We ran r²SCAN+rVV10 on the reaction HfCp(NMe2)3 → C11H22HfN3* + H* (by C-H scission; HfCp(NMe2)3 = (cyclopentadienyl)tris(dimethylamido)hafnium) at a full inhibitor layer of N,N-dimethylaniline (bound by PhNMe2 → C8H10N* + ½ H2; 1.9 per nm²), less one molecule per cell, on bare Ru(0001) surface (cell footprint 1.57 nm²) and found that its Bader charge of the reacting Ru atom at the transition state is 0.05 e, its Bader charge of the reacting C atom at the transition state is -0.32 e and its Bader charge of the reacting H atom at the transition state is -0.03 e.